Simulation summary

Q: What does PBEsol on HSE06 geometries give for the F<sub>O</sub>-N<sub>O</sub> complex in monoclinic ZrO<sub>2</sub> [P2<sub>1</sub>/c, monoclinic] (charge +1, spin 1/2, on the O site with 3 Zr at a mean 2.09 Å and the O site with 3 Zr at a mean 2.09 Å, about C1 symmetry, nucleus: Zr with 5 O at 2.04 to 2.23 Å, 1 F at 2.20 Å and 1 N at 2.20 Å, 2.2 Å from the atom with the most spin) (remark: this charge is never the stable one; the isotropic part lacks core polarization)?
A: The Zr-91 spin-dipolar hyperfine constant A<sub>dip</sub> (A∥ = A<sub>iso</sub> + 2A_dip) is 0.40 MHz.